When an In atom (with a share of the trapped electrons; neighbours O at 2.07, 2.15, 2.25 and 2.35 Å; nearest metal In at 2.80 Å; 2.66 Å from the defect) at interstitial H (charge -1; as a hydroxyl; nearest metals Ga at 2.4 Å, Ga at 2.5 Å, Zn at 2.5 Å, Ga at 2.6 Å and In at 2.7 Å) in amorphous InGaZnO₄ quenched at 3 K/ps is calculated with r²SCAN (remark: not checked against measurements; a learned potential made the glass; metals trap two of the electrons, and in HSE06 such forms are almost never as stable as charge +1; includes a lasting rearrangement of the glass; without the cell's charged background, about 0.2 eV higher per unit of positive charge; with the core hole its sign may differ), the initial-state In 1s binding-energy shift (relative to its element's mean in the defect-free film) is 0.23 eV and the initial-state In 1s binding-energy shift (relative to the same atom without the defect) is 0.35 eV.
When an In atom (bonded to 5 O; to 6 O without the defect; 3.44 Å from the defect) at an O vacancy (charge +2; the missing O was bonded to 1 In, 1 Ga and 1 Zn; nearest metals Zn at 2.4 Å, Ga at 2.7 Å, In at 2.8 Å, Zn at 3.2 Å and Zn at 3.3 Å) in amorphous indium gallium zinc oxide with an atomic ratio of In:Ga:Zn = 5:1:6 is calculated with r²SCAN (remark: not checked against measurements; a learned potential made the glass; without the cell's charged background, about 0.2 eV higher per unit of positive charge; with the core hole its sign may differ), the initial-state In 1s binding-energy shift (relative to its element's mean in the defect-free film) is -0.17 eV and the initial-state In 1s binding-energy shift (relative to the same atom without the defect) is -0.18 eV.
When an In atom (bonded to 6 O; to 5 O without the defect; 3.68 Å from the defect) at interstitial H (charge -1; as H on metal; nearest metals In at 1.8 Å, In at 1.9 Å, Ga at 2.8 Å, Ga at 3.2 Å and In at 3.5 Å) in amorphous In-Ga oxide (In:Ga = 3:1) is calculated with r²SCAN (remark: not checked against measurements; a learned potential made the glass; usually not the lowest form at this charge; without the cell's charged background, about 0.2 eV higher per unit of positive charge; with the core hole its sign may differ), the initial-state In 1s binding-energy shift (relative to its element's mean in the defect-free film) is 0.09 eV and the initial-state In 1s binding-energy shift (relative to the same atom without the defect) is 0.12 eV.
We ran r²SCAN on an In atom (bonded to 6 O; 3.56 Å from the defect) at an O vacancy (charge +2; the missing O was bonded to 3 In and 1 Zn; nearest metals Zn at 2.1 Å, In at 2.2 Å, In at 2.3 Å, In at 2.3 Å and Ga at 3.4 Å) in amorphous indium gallium zinc oxide with an atomic ratio of In:Ga:Zn = 10:1:1 (remark: not checked against measurements; a learned potential made the glass; without the cell's charged background, about 0.2 eV higher per unit of positive charge; with the core hole its sign may differ) and found that its initial-state In 1s binding-energy shift (relative to its element's mean in the defect-free film) is -0.05 eV and its initial-state In 1s binding-energy shift (relative to the same atom without the defect) is -0.06 eV.